First-principles data

AgGaS2 (#156), uniaxial [11-20] strain of +3% / LDA (remark: doubtful) / hole effective mass mh* harmonically averaged over directions: 0.538 m₀
ScNbO4 (#65), uniaxial [100] strain of -0.8% / PBEsol (remark: without LO-TO splitting) / maximum zone-center phonon frequency (no LO-TO splitting): 806 cm^-1
Co3Ni5 (#25) / WC / calculated band gap: 0.00 eV
Hf3FeCo2 (#164) / r2SCAN / net magnetic moment μ: 0.35 μ_B/atom
TiPt2S3Se3 (#146) / r2SCAN / calculated smallest direct gap: 1.114 eV
MoPd2 (#71) / LDA / calculated band gap: 0.00 eV
87R-SiC, uniaxial [1-100] strain of -1.5% / HSE06 / calculated smallest direct gap: 4.066 eV / strain energy: 3.634 meV/atom / uniaxial tensile stress (negative in compression): -7.564 GPa [experiment: unstrained SiC (cubic, F-43m): smallest direct gap 6.0 eV (300 K)]
Mo2NbW5 (#65) / HSE06 / calculated band gap: 0.00 eV
Nb2Ag (#69), lattice fixed to that of Mo2Ag / r2SCAN / average nearest-neighbor distance: 2.707 Å / average Nb-site bond length (14 nearest neighbors): 2.942 Å
NbVO4 (#26) / HSE06 / E_f: -2.71 eV per atom
Ni2RhAl4 (R-3m) / r2SCAN / crystal density: 5.781 g/cm3 / average nearest-neighbor distance: 2.439 Å / a-axis length: 4.075 Å / c: 19.66 Å / average Ni-site bond length (11 nearest neighbors): 2.582 Å
C2GeSi (#160), at a pressure of 4 GPa / r²SCAN+rVV10 / a-axis length: 2.871 Å / c: 38.71 Å / crystal density: 4.497 g/cm3 / average nearest-neighbor distance: 1.836 Å / min. C–1NN distance: 1.535 Å / maximum distance from C to its first-shell neighbors: 1.840 Å
Ca4Ir2RhPtN4 (#69) / r2SCAN / E_f: -0.80 eV per atom
TiNiSi3 (#65) / BEEF-vdW / calculated band gap: 0.00 eV
Mo3WTe8 (Imm2), -2.4% uniaxial strain along [100] / rev-vdW-DF2 (remark: doubtful) / effective mass of electrons: 0.46 m₀
MnCo2In3 (#123) / PBEsol / wavenumber of the lowest-lying optical phonon at the Brillouin zone centre (negative if imaginary): 88.18 cm^-1
Ba2CdO3 (#139) / HSE06 / E_f: -2.03 eV per atom
Ta3CaN (#63) / PBEsol / elastic Debye temperature θD: 313.2 K
Mn2Fe2Pt3 (#44) / r2SCAN (remark: doubtful: it relaxed to a cell whose proportions differ from the given one's by over 8%) / net magnetic moment μ: 2.05 μ_B/atom
geikielite (MgTiO3) (#148) / HSE06 / calculated smallest direct gap: 5.366 eV [experiment: band gap 3.7 eV (298 K)]
Sc8Mn3SnN2 (#38), lattice fixed to that of Sc8SnGe3N2 / PBEsol+DMFT / largest long-lived d-shell local moment in the paramagnetic state: 3.509 μ_B / largest instantaneous d-shell magnetic moment: 3.641 μ_B
Ti2ZrMoS8 (#10) / rVV10 / min. S–1NN distance: 2.450 Å / maximum distance from S to its first-shell neighbors: 2.545 Å
V2O5 (#139), lattice fixed to that of Nb2O5 / r²SCAN+rVV10 / net magnetic moment μ: 0.00 μ_B/atom
MnPdP (#129), lattice fixed to that of MnNiP / PBEsol / average DOS within approximately ±0.2 eV of the Fermi level: 0.380 states/eV per atom / degree of spin polarisation around EF: -29.38 % / maximum site-projected spin moment: 1.843 μ_B / magnetocrystalline anisotropy energy E_MCA (positive favors an easy axis): -0.009 meV/atom / magneto-crystalline anisotropy energy (MAE) per volume (positive values favour an easy axis): -0.132 MJ/m³ / orbital magnetic moment μL of the most magnetic species: 0.010 μ_B